According to r²SCAN+U, Y2CrRuO7 (space group Imma) has a shear modulus μ of 105 GPa, a modulus of elasticity of 266 GPa, a Poisson coefficient of 0.27, a ρ_calc of 5.73 g/cm³, a hydrostatic bulk modulus of 194 GPa and a universal anisotropy of 0.01. At the r2SCAN meta-GGA level, Ir1 Nd1 Si1 (space group P213) shows a bare intraband plasma frequency ħω_p of 2.66 eV, a lowest plasmon frequency of 15.24 eV, an αs (opaque sample) of 47 %, a luminous transmittance of a 10 nm thick film of 23 % and an interband ε2 averaged over 800–2500 nm of 26.